cubic Y₂O₃, Li in an interstitial position; hybrid DFT (HSE06) (remark: this charge state isn't settled); distance from the Li atom to its nearest neighbour, O (charge +1) 1.84 Å; distance from the Li atom to its nearest neighbour, O (charge -1) 1.81 Å
HfZrO₄ (P1̄, #2), Li in an interstitial position, ordered phase of the alloy; hybrid DFT (HSE06); distance from the Li atom to its nearest neighbour, O (charge +1) 1.82 Å; distance from the Li atom to its nearest neighbour, O (charge 0) 1.84 Å
monoclinic Ga₂O₃, Li substitutional on Ga, Wyckoff letter i, multiplicity 4, bonded to 4 O, mean bond length 1.85 Å; DFT (r2SCAN) (remark: this charge state isn't settled); distance from the Li atom to its nearest neighbour, O (charge +4) 1.86 Å; displacement of the Li atom from the lattice site (charge +4) 1.27 Å; distance from the Li atom to its nearest neighbour, O (charge +3) 1.77 Å; displacement of the Li atom from the lattice site (charge +3) 1.32 Å; distance from the Li atom to its nearest neighbour, O (charge +2) 1.80 Å; displacement of the Li atom from the lattice site (charge +2) 1.26 Å
HfO2 (Pca21), interstitial Li; DFT (r2SCAN) (remark: this charge state isn't settled); distance from the Li atom to its nearest neighbour, O (charge -1) 1.80 Å
monoclinic ZrO2 (P21/c), Li on Zr's site; DFT (r2SCAN); distance from the Li atom to its nearest neighbour, O (charge +1) 1.92 Å; displacement of the Li atom from the lattice site (charge +1) 0.80 Å; distance from the Li atom to its nearest neighbour, O (charge 0) 1.93 Å; displacement of the Li atom from the lattice site (charge 0) 0.47 Å
c-In₂O₃, Li in an interstitial position; DFT (r2SCAN); distance from the Li atom to its nearest neighbour, O (charge +1) 1.82 Å